HSE06 gives Al4S2Te3Se (P1) (remark: doubtful: it includes the strain energy of another functional's geometry) an energy of mixing from Al2SSe2 and Al2STe2 in the Imm2 structure of 8.903 meV/atom.